| Crystal | Space group | System | Theory | ω_p,intra [eV] |
|---|---|---|---|---|
| antifluorite dirhodium phosphide | - | wavelength: 248, thickness: 10 | r2SCAN, from the optical spectrum | 6.85 |
| Hf4V3C3Cl7F | P3m1, No. 156 | - | r2SCAN, from the optical spectrum | 1.57 |
| Fe7Ni3 | C2/m, No. 12 | - | r2SCAN, from the optical spectrum | 6.34 |
| ScCu3Ga2 | P63/mmc, No. 194 | - | r2SCAN, from the optical spectrum | 4.92 |
| TaNb2N4 | P4/mmm, No. 123 | wavelength: 633, thickness: 10 | PBEsol, from the optical spectrum | 7.28 |
| RaTaO3 | Pm-3m, No. 221 | - | r2SCAN, from the optical spectrum | 4.76 |
| MgHf3N4 | P63/mmc, No. 194 | wavelength: 633, thickness: 10 | r2SCAN, from the optical spectrum | 1.82 |
| Y9Sn4Se10 | C2/m, No. 12 | - | r2SCAN, from the optical spectrum | 3.66 |
| Ca2LaY5Te8 | C2/m, No. 12 | - | r2SCAN+rVV10, from the optical spectrum | 4.21 |
| Li8Cu3HgGe4 | P-43m, No. 215 | - | r2SCAN+rVV10, from the optical spectrum | 5.77 |
| InTe | Fm-3m | - | r2SCAN+rVV10, from the optical spectrum | 6.80 |
| Bi2In2Ga3SnO11 | P3m1, No. 156 | - | r2SCAN, from the optical spectrum | 3.51 |
| Rb10Ag3O4 | R-3m, No. 166 | - | r2SCAN+rVV10, from the optical spectrum | 2.43 |
| SrCa2LaIr | P4/mmm, No. 123 | - | r2SCAN, from the optical spectrum | 3.01 |
| Ca2Nd2O3N | R-3m, No. 166 | - | r2SCAN, from the optical spectrum | 3.59 |
| Li17Mg5Pd7Ge7Te4 | R3m, No. 160 | - | r2SCAN+rVV10, from the optical spectrum | 3.61 |
| K6O | P-3m1, No. 164 | - | r2SCAN, from the optical spectrum | 3.30 |
| Hf3Al4C6 | R-3m, No. 166 | - | r2SCAN, from the optical spectrum | 2.70 |